First-principles data

PET-MAD-S 1.6 (machine-learned potential) predicts that Sn2Zr in I4/mcm, No. 140 (cell parameters taken from NbSn2) (remark: without LO-TO splitting) has an ω_max(Γ) of 276 1/cm.
HSE06 hybrid DFT gives As3Mg2PSi2 in C2, No. 5 a hole effective mass (harmonic mean over directions) of 0.284 m0.
DFT (PBEsol) predicts that half-Heusler BiRhTi has a c44 of 43.52 GPa, a VRH Poisson's ratio of 0.355, a longitudinal wave velocity of the polycrystalline aggregate of 4.447 km s⁻¹, a S-wave velocity of the polycrystalline material of 2.108 km s⁻¹ and a θ_D from elastic constants of 261.1 K.
HSE06+BSE gives AlF5Mn in Immm, No. 71 (biaxially strained by +2.4% in the (100) plane, cell otherwise fixed) a lowest direct exciton binding energy of 2.442 eV and an index of refraction at 589 nm (excitons included) of 1.399.
PET-OMat-S (machine-learned potential) gives In2Al2PAs3 in P-4m2 a mean atomic volume of 25.7 Å^3/atom.
HSE06 hybrid DFT predicts that AlAsGa2InSb3 in Amm2, No. 38 has a ΔH_f of -0.28 eV/atom.
PET-MAD-S 1.6 (machine-learned potential) predicts that CdPb3SSeTe2 in Cm has an isotropic shear modulus μ (Hill approximation) of 14.86 GPa, a Young's modulus E in the Hill approximation of 38.15 GPa, a VRH Poisson's ratio of 0.284, a longitudinal wave velocity of the polycrystalline aggregate of 2.628 km s⁻¹, a S-wave velocity of the polycrystalline material of 1.444 km s⁻¹ and a θ_D from elastic constants of 150.9 K.
PET-OMAD-S (machine-learned potential) predicts that GaIn2N4Y in Pm, No. 6 has a mean atomic volume of 14.9 Å^3/atom.
BEEF-vdW gives Ca4MgO6Zn in C2/m, No. 12 a mixing energy relative to Ca2ZnO3 and Ca2MgO3 in the P-3m1 structure of -0.555 meV atom⁻¹.
DFT (PBEsol) gives InAl4AsSb4 in R3m (+0.75% uniaxial strain along [11-20]) a mean atomic volume of 29.0 Å^3/atom.
r2SCAN meta-GGA gives Al4AsS3 in I4/mmm, No. 139 (uniaxial strain ε = +2.4% along [001]) a calculated E_g of 0.00 eV.
HSE12s predicts that Al5N2P2Sb in R3m, No. 160 has a mean atomic volume of 17.1 Å^3/atom.
HSE06 hybrid DFT predicts that LaNiSn in P4/nmm (remark: doubtful: it includes the strain energy of another functional's geometry) has a ΔH_f of -0.45 eV/atom.
DFT (PBEsol) gives InRu3V2 in P4/mmm, No. 123 a K_0 of 218 GPa.
DFT-LDA gives GaOPS3 in P1, No. 1 (+2.4% strain along [001], no Poisson relaxation) a calculated E_g of 2.80 eV.
r2SCAN+SOC gives A15 PdTi3 (remark: doubtful: the average over energy may be far from the value at the Fermi level itself, and can even change the other way) an average DOS within approximately ±0.2 eV of the Fermi level of 1.270 states/eV per atom.